{"compound": "S-substituted amorphous InGaZnO4 (3.4 O/nm² replaced, initially bare surface)", "system": "1.16 nm² supercell", "method": "r²SCAN+rVV10", "remark": "from a provisional projection; one patch of a glass that a learned potential made", "mean S-In ICOHP (added S bonded to 1 Ga and 1 In) [eV]": -5.36, "mean S-In bond order ICOBI (added S bonded to 1 Ga and 1 In)": 0.90, "mean S-Ga ICOHP (added S bonded to 1 Ga and 1 In) [eV]": -6.88, "mean S-Ga bond order ICOBI (added S bonded to 1 Ga and 1 In)": 1.01}
{"compound": "initially bare bixbyite In2O3(111), after replacing 6.8 O per nm² by S", "system": "1.78 nm² supercell", "method": "r²SCAN+rVV10", "remark": "from a provisional projection", "average S–In ICOHP of added S bonded to 3 In [eV]": -4.27, "ICOBI_avg (S–In) for added S with 3 S–In bonds": 0.66}